Simulation summary

Formula	System	Theory	Remark	Result
amorphous InGaZnO4 of low density (5.24 g/cm³)	H atom (neighbours Ga at 1.61 Å (which has 3 O); nearest O at 2.77 and 2.77 Å) at an O vacancy holding one H (charge 0; as H on metal; the missing O was bonded to 2 In and 1 Ga; nearest metals Ga at 1.9 Å, In at 2.3 Å, In at 2.4 Å, In at 2.9 Å and Ga at 3.2 Å)	HSE06 on r2SCAN geometries	a learned potential made the glass; this form is never the stable one in HSE06	site-projected s spin magnetisation (PAW sphere) 0.008 electrons
a-GaZnO (Ga:Zn = 5:1)	H atom (neighbours Ga at 1.54 Å (which has 3 O), Zn at 2.23 Å (4 O); nearest O at 2.63 and 2.66 Å) at an O vacancy holding one H (charge 0; as H on metal; the missing O was bonded to 2 Ga and 1 Zn; nearest metals Ga at 1.6 Å, Zn at 2.1 Å, Ga at 2.8 Å, Ga at 3.1 Å and Ga at 3.2 Å)	HSE06 on r2SCAN geometries	a learned potential made the glass; this form is never the stable one in HSE06	site-projected s spin magnetisation (PAW sphere) 0.001 electrons
amorphous mixed oxide of indium, gallium and zinc in the atomic proportions 1:3:6	O atom (neighbours Ga at 1.90 Å (which has 3 O), Ga at 2.02 Å (5 O), Ga at 2.04 Å (4 O), Zn at 2.06 Å (4 O); 3.06 Å from the defect) at an O vacancy holding one H (charge 0; as H on metal; the missing O was bonded to 1 Ga and 3 Zn; nearest metals Zn at 1.8 Å, Zn at 2.0 Å, Ga at 2.2 Å, Zn at 2.5 Å and Zn at 3.2 Å)	LAK on r2SCAN geometries	a learned potential made the glass; this form is never the stable one in HSE06	site-projected s spin magnetisation (PAW sphere) 0.008 electrons; l = 1 projected spin population in the atom's PAW augmentation sphere 0.050 electrons
Ga₂O₃ in the amorphous state	Ga atom (neighbours O at 1.84, 1.85, 1.89 and 1.91 Å; nearest metal Ga at 3.01 Å; 4.41 Å from the defect) at an O vacancy with one H 2.5 Å away (charge 0; as H on metal; the missing O was bonded to 3 Ga; the metals nearest to the vacant site are Ga at 1.8 Å, Ga at 1.8 Å, Ga at 2.5 Å, Ga at 3.1 Å and Ga at 3.4 Å)	r2SCAN meta-GGA	a learned potential made the glass; this form is never the stable one in HSE06	site-projected s spin magnetisation (PAW sphere) 0.005 electrons; l = 1 projected spin population in the atom's PAW augmentation sphere 0.005 electrons; d-orbital spin population in the atom's PAW sphere 0.001 electrons
a-GaZnO (Ga:Zn = 1:2)	Zn atom (neighbours O at 1.90, 1.93 and 1.99 Å; H at 1.71 Å; nearest metal Zn at 2.90 Å; 1.71 Å from the defect) at an O vacancy holding one H (charge 0; as H on metal; the missing O was bonded to 1 Ga and 2 Zn; nearest metals Zn at 1.7 Å, Ga at 1.9 Å, Zn at 2.3 Å, Zn at 3.2 Å and Zn at 3.4 Å)	r2SCAN meta-GGA	a learned potential made the glass; it may ionize in a larger cell; this form is never the stable one in HSE06	site-projected s spin magnetisation (PAW sphere) 0.010 electrons; l = 1 projected spin population in the atom's PAW augmentation sphere 0.015 electrons; d-orbital spin population in the atom's PAW sphere 0.008 electrons
amorphous In-Ga oxide (In:Ga = 1:2)	O atom (neighbours Ga at 1.80 Å (which has 3 O), Ga at 1.89 Å (4 O); 1.94 Å from the defect) at an O vacancy with one H 3.7 Å away (charge 0; as H on metal; the missing O was bonded to 3 Ga; the metals nearest to the vacant site are Ga at 1.8 Å, Ga at 1.9 Å, In at 2.7 Å, Ga at 2.9 Å and Ga at 3.8 Å)	LAK on r2SCAN geometries	a learned potential made the glass; this form is never the stable one in HSE06	site-projected s spin magnetisation (PAW sphere) 0.011 electrons; l = 1 projected spin population in the atom's PAW augmentation sphere 0.056 electrons